Computed values

Calculations on TiHfCN in P4/mmm with MS2 yield a formation energy per atom of -1.43 eV/atom.